First-principles data

the aqueous cleavage of the Si-N bond of Si(NH2)3-NHCH3 (a cluster model of SiCN) by water (helped by H3PO4), 3 further explicit waters, etchant at 1 mol/L, associative path by ωB97M-V/SMD//B3LYP-D4 (remark: this method missed its lab check) → ΔGPC relative to isolated reactants (T = 25 °C) -138.9 kJ/mol
aqueous-phase Si–O bond scission in the SiO2 cluster model SiF3-OSiH3 by HF in the presence of HCl, associative route in 1 M pre-associated etchant with 3 extra explicit solvent waters by PBE0-D3(BJ)/SMD//B3LYP-D4 (remark: this method missed its lab check) → ΔGPC relative to isolated reactants (T = 25 °C) 30.3 kJ/mol
Ge–O bond cleavage in Ge(OH)3-OSi(OH)3 (a cluster model of SiGe oxide) by HF in aqueous solution, 1 M etchant, 3 more waters treated explicitly, associative channel by ωB97M-V/SMD//B3LYP-D4 (remark: this method missed its lab check) → ΔGPC relative to isolated reactants (T = 25 °C) 15.2 kJ/mol
HF-mediated splitting of the Y–O bond in the Y(OH)2(H2O)-OSi(OH)3 cluster model of yttrium silicate in aqueous media, microsolvated by 3 extra waters, 1 mol/L etchant, metal binds the entering ligand first by ωB97M-V/SMD//B3LYP-D4 (remark: this method missed its lab check; includes the metal's uptake of water; the metal may hold too few waters; forms with a further bridge, which can be much lower, were left out) → ΔGPC relative to isolated reactants (T = 25 °C) -81.7 kJ/mol
the aqueous cleavage of the Si-N bond of Si(NH2)(OH)2-NHSiH3 (a cluster model of silicon nitride) by HF2⁻, 3 further explicit waters, etchant at 1 mol/L, associative path by LC-ωPBE-D3(BJ)/SMD//B3LYP-D4 (remark: this method missed its lab check) → ΔGPC relative to isolated reactants (T = 25 °C) -42.3 kJ/mol
the aqueous cleavage of the Si-N bond of Si(OSi(OH)3)(OH)2-NHSiH3 (a cluster model of nitride with silica on it) by HF2⁻, 3 further explicit waters, etchant at 1 mol/L, associative path by LC-ωPBE-D3(BJ)/SMD//B3LYP-D4 (remark: this method missed its lab check) → ΔGPC relative to isolated reactants (T = 25 °C) -33.3 kJ/mol
aqueous Ge-O scission with H3PO4 as the etching species (Ge(OH)3-OGeH3 cluster for GeO2), 1 M etchant, 3 more waters treated explicitly, associative channel by PBE0-D3(BJ)/SMD//B3LYP-D4 (remark: this method missed its lab check) → ΔGPC relative to isolated reactants (T = 25 °C) 10.1 kJ/mol
hydrolysis of the Si–Cl bond of SiCl3-Cl in water, microsolvated by 3 additional waters, in pure water, associative channel by PBE0-D3(BJ)/SMD//B3LYP-D4 (remark: this method missed its lab check) → ΔGPC relative to isolated reactants (T = 25 °C) -36.8 kJ/mol
Si-O acid hydrolysis step in wet etching of Hf silicate with aqueous H3O⁺ (cluster model Si(OH)3-OHf(OH)3), 1 M etchant, 3 more waters treated explicitly, associative channel by r2SCAN-D4/SMD//B3LYP-D4 (remark: this method missed its lab check; includes the metal's uptake of water; the metal may hold too few waters; forms with a further bridge, which can be much lower, were left out) → ΔGPC relative to isolated reactants (T = 25 °C) -37.6 kJ/mol
the aqueous cleavage of the Si-O bond of Si(OH)2F-OSiH3 (a cluster model of SiO2) by two HF, 3 further explicit waters, etchant at 1 mol/L, its parts already together, associative path by DLPNO-CCSD(T)/CBS//B3LYP-D4 plus ωB97M-V/SMD solvation (remark: this method missed its lab check) → ΔGPC relative to isolated reactants (T = 25 °C) 7.1 kJ/mol
wet chemical oxidation of the Ge-Si bond in SiGe (cluster model Ge(SiH3)F2-SiH3) by aqueous H2O2, with 3 extra water molecules treated explicitly, 1 mol L⁻¹ etchant, oxidation via a multistep mechanism by ωB97M-V/SMD//B3LYP-D4 (remark: this method missed its lab check; a structure keeps a stray imaginary mode) → ΔGPC relative to isolated reactants (T = 25 °C) -433.5 kJ/mol
splitting of SiF3–CH3 (a cluster mimicking low-k organosilica) at the Si–C bond by HF2⁻ under aqueous conditions, 1 M etchant, 3 more waters treated explicitly, associative channel by LC-ωPBE-D3(BJ)/SMD//B3LYP-D4 (remark: this method missed its lab check) → ΔGPC relative to isolated reactants (T = 25 °C) -87.4 kJ/mol
bond-breaking attack by aqueous HF, with H3O⁺ present, on the Al–O bond of the Al-silicate model cluster Al(OH)2(H2O)–OSi(OH)3, pathway with the new ligand coordinating to the metal first, 3 additional explicit waters, preformed etchant complex at 1 mol/L by LC-ωPBE-D3(BJ)/SMD//B3LYP-D4 (remark: this method missed its lab check; includes the metal's uptake of water; the metal may hold too few waters; forms with a further bridge, which can be much lower, were left out) → ΔGPC relative to isolated reactants (T = 25 °C) -34.4 kJ/mol
aqueous cleavage of the Si-F bond of Si(OSiH3)(OH)2-F (a cluster model of fluorinated SiO2) by water, microsolvated by 3 additional waters, in pure water, associative channel by PBE0-D3(BJ)/SMD//B3LYP-D4 (remark: this method missed its lab check) → ΔGPC relative to isolated reactants (T = 25 °C) 20.2 kJ/mol
oxidative attack of aqueous H2O2, together with NH3, on the Ge–Si bond of the SiGe model cluster Ge(SiH3)(OH)2-SiH3, 3 extra waters included explicitly, relative to the preassociated etchant at 1 M, multistep oxidation path by ωB97M-V/SMD//B3LYP-D4 (remark: this method missed its lab check) → ΔGPC relative to isolated reactants (T = 25 °C) -427.4 kJ/mol
breaking of the silicon–oxygen bond of SiF3–OB(OH)2, a molecular model of borosilicate glass, by solvent water, microsolvated by 3 additional waters, in pure water, associative channel by DLPNO-CCSD(T)/CBS//B3LYP-D4 plus ωB97M-V/SMD solvation (remark: this method missed its lab check) → ΔGPC relative to isolated reactants (T = 25 °C) 7.2 kJ/mol
the aqueous cleavage of the Si-Si bond of Si(OH)3-SiH2OH (a cluster model of silicon) by HF2⁻, 3 further explicit waters, etchant at 1 mol/L, associative path by r2SCAN-D4/SMD//B3LYP-D4 (remark: this method missed its lab check) → ΔGPC relative to isolated reactants (T = 25 °C) -137.5 kJ/mol
the aqueous cleavage of the Y-O bond of YCl2(H2O)-OY(OH)2(H2O) (a cluster model of Y2O3) by HF, 3 further explicit waters, etchant at 1 mol/L, a path on which the metal first binds the new group by ωB97M-V/C-PCM//B3LYP-D4 (remark: this method missed its lab check; includes the metal's uptake of water; the metal may hold too few waters; forms with a further bridge, which can be much lower, were left out) → ΔGPC relative to isolated reactants (T = 25 °C) -126.0 kJ/mol
the aqueous cleavage of the Si-Si bond of SiH2(OH)-SiH2F (a cluster model of silicon) by OH⁻, 3 further explicit waters, etchant at 1 mol/L, associative path by r2SCAN-D4/SMD//B3LYP-D4 (remark: this method missed its lab check) → ΔGPC relative to isolated reactants (T = 25 °C) -103.6 kJ/mol
the aqueous cleavage of the Hf-O bond of HfF3-OSi(OH)3 (a cluster model of a silicate of Hf) by H2O2 (keeping its O-O bond), 3 further explicit waters, etchant at 1 mol/L, a path on which the metal first binds the new group by PBE0-D3(BJ)/SMD//B3LYP-D4 (remark: this method missed its lab check; includes the metal's uptake of water; the metal may hold too few waters; forms with a further bridge, which can be much lower, were left out) → ΔGPC relative to isolated reactants (T = 25 °C) -52.4 kJ/mol
Si–O bond cleavage in Si(OH)3-OHf(OH)3 (hafnium silicate cluster model) by HF in aqueous solution, 1 M etchant, 3 more waters treated explicitly, associative channel by PBE0-D3(BJ)/SMD//B3LYP-D4 (remark: this method missed its lab check; includes the metal's uptake of water; the metal may hold too few waters; forms with a further bridge, which can be much lower, were left out) → ΔGPC relative to isolated reactants (T = 25 °C) -23.7 kJ/mol
aqueous cleavage of the Si-Si bond of SiH2(OH)-SiH2PH2 (a cluster model of phosphorus-doped silicon) by F⁻, 1 M etchant, 3 more waters treated explicitly, associative channel by LC-ωPBE-D3(BJ)/SMD//B3LYP-D4 (remark: this method missed its lab check) → ΔGPC relative to isolated reactants (T = 25 °C) -44.1 kJ/mol
aqueous cleavage of the B-N bond of B(NH2)(OH)-NHB(NH2)2 (a cluster model of boron nitride) by F⁻, 1 M etchant, 3 more waters treated explicitly, associative channel by DLPNO-CCSD(T)/CBS//B3LYP-D4 plus ωB97M-V/SMD solvation (remark: this method missed its lab check) → ΔGPC relative to isolated reactants (T = 25 °C) 36.2 kJ/mol
aqueous cleavage of the In-O bond of In(OH)2(H2O)-OGa(OH)2(H2O) (a cluster model of an oxide of In, Ga, Zn or Sn, such as IGZO or ITO) by H3PO4, microsolvated by 3 extra waters, 1 mol/L etchant, metal binds the entering ligand first by ωB97M-V/SMD//B3LYP-D4 (remark: this method missed its lab check; includes the metal's uptake of water; the metal may hold too few waters; forms with a further bridge, which can be much lower, were left out) → ΔGPC relative to isolated reactants (T = 25 °C) -53.7 kJ/mol